{"compound": "amorphous indium hafnium zinc oxide (In:Hf:Zn = 3:1:2 in atomic ratio) with interstitial hydrogen", "system": "realization no. 3 of the 145-atom cell", "method": "r2SCAN", "remark": "a learned potential made the glass; not checked against measurements; the RPA puts such levels lower in energy", "transition level below conduction band (+1/-1, between each charge's most stable site, counting only the hydride at -1) [eV]": -0.83, "transition level below conduction band (+1/-1, between each charge's most stable site) [eV]": -0.62}
{"compound": "substitutional N at the O site in a-InGaZnO with In:Ga:Zn = 2:3:1", "system": "3-fold O site, pre-defect distances 1.81/1.87 Å to Ga and 2.25 Å to In", "method": "DD-PBE0", "remark": "a learned potential made the glass; not checked against measurements, and a related check on crystals missed; one site in one model", "transition level below conduction band (+1/-1) [eV]": 1.46}